{"formula": "Li4H3O3Cl", "sg": "No. 11", "xc": "MACE-MPA-0 (machine-learned potential)", "ΔH_f [eV atom⁻¹]": -1.7}
{"formula": "Fe3Pd2", "sg": "No. 139", "xc": "PET-OMat-S (machine-learned potential)", "G_VRH [GPa]": 28.13, "Young's modulus (Voigt–Reuss–Hill average) [GPa]": 78.63, "C11 [GPa]": 225.7, "C12 [GPa]": 36.79, "C13 [GPa]": 112.5, "C33 [GPa]": 185.2}